r2SCAN+rVV10 and r2SCAN gives BiGaS5Sr2 [Cmc21] a second-order elastic constant C44 of 22.1 GPa, a second-order elastic constant C55 of 42.0 GPa and a second-order elastic constant C66 of 30.7 GPa. r2SCAN predicts that Bi2Cu2O2SeS [P4mm] has a second-order elastic constant C11 of 160 GPa, a second-order elastic constant C12 of 65.8 GPa, a second-order elastic constant C13 of 62.7 GPa, a second-order elastic constant C33 of 109 GPa, a second-order elastic constant C44 of 28.1 GPa and a second-order elastic constant C66 of 46.4 GPa. r2SCAN+rVV10 and r2SCAN gives MgTe2Zn [Cm] a second-order elastic constant C46 of -1.0 GPa. r2SCAN predicts that MgSc2HfO6 [R3] has a second-order elastic constant C15 of -6.0 GPa. r2SCAN gives CaLaNS [R3m] a second-order elastic constant C11 of 136 GPa, a second-order elastic constant C12 of 71.6 GPa, a second-order elastic constant C13 of 49.4 GPa, a second-order elastic constant C33 of 146 GPa, a second-order elastic constant C44 of 46.9 GPa and a second-order elastic constant C14 of -8.1 GPa. r2SCAN+rVV10 and r2SCAN predicts that BeSb2Sn [I-42d] has a second-order elastic constant C11 of 87.7 GPa, a second-order elastic constant C12 of 39.3 GPa, a second-order elastic constant C13 of 36.2 GPa, a second-order elastic constant C33 of 86.8 GPa, a second-order elastic constant C44 of 42.3 GPa and a second-order elastic constant C66 of 45.0 GPa. r2SCAN+rVV10 and r2SCAN predicts that P3SbSn2Zn2 [C2] has a second-order elastic constant C11 of 120 GPa, a second-order elastic constant C12 of 51.0 GPa, a second-order elastic constant C13 of 35.1 GPa, a second-order elastic constant C22 of 102 GPa, a second-order elastic constant C23 of 50.9 GPa and a second-order elastic constant C33 of 116 GPa. r2SCAN gives Al2GaO12P3 [C2] a second-order elastic constant C44 of 42.3 GPa, a second-order elastic constant C55 of 41.0 GPa, a second-order elastic constant C66 of 24.7 GPa, a second-order elastic constant C15 of -8.9 GPa, a second-order elastic constant C25 of 11.9 GPa and a second-order elastic constant C35 of -0.7 GPa. r2SCAN gives Li2SeO4·H2O [P21] a second-order elastic constant C11 of 48.3 GPa, a second-order elastic constant C12 of 12.5 GPa, a second-order elastic constant C13 of 17.1 GPa, a second-order elastic constant C22 of 49.1 GPa, a second-order elastic constant C23 of 14.7 GPa and a second-order elastic constant C33 of 51.4 GPa. r2SCAN gives sulvanite Cu3S4V a second-order elastic constant C11 of 101 GPa, a second-order elastic constant C12 of 19.9 GPa and a second-order elastic constant C44 of 21.7 GPa. r2SCAN gives Ge4O9Sr [P321] a second-order elastic constant C11 of 147 GPa, a second-order elastic constant C12 of 71.6 GPa, a second-order elastic constant C13 of 64.9 GPa, a second-order elastic constant C33 of 208 GPa, a second-order elastic constant C44 of 43.0 GPa and a second-order elastic constant C14 of 5.8 GPa. r2SCAN+U and HSE06 gives BiFe2O6Sc [R3] a second-order elastic constant C15 of -6.5 GPa.